Calculated properties

According to r2SCAN meta-GGA, K4HClBr2 in P2/m has a minimum distance from Cl to its nearest neighbors of 3.127 Å and a distance from chlorine to the furthest atom in its first coordination sphere of 3.127 Å. According to r2SCAN meta-GGA, Sr4As2ClBr in P2/m has a minimum distance from Cl to its nearest neighbors of 3.314 Å and a distance from chlorine to the furthest atom in its first coordination sphere of 3.315 Å. At the HSE06 hybrid DFT level, Ba₃Sr₃P₃ICl₂ in No. 8 shows a minimum distance from Cl to its nearest neighbors of 3.339 Å and a distance from chlorine to the furthest atom in its first coordination sphere of 3.526 Å. According to HSE06 hybrid DFT, Rb₂HfCl₂I₄ in No. 12 has a minimum distance from Cl to its nearest neighbors of 2.427 Å and a distance from chlorine to the furthest atom in its first coordination sphere of 2.427 Å. According to rVV10, PtCl₃I in No. 12 has a minimum distance from Cl to its nearest neighbors of 2.372 Å and a distance from chlorine to the furthest atom in its first coordination sphere of 2.471 Å.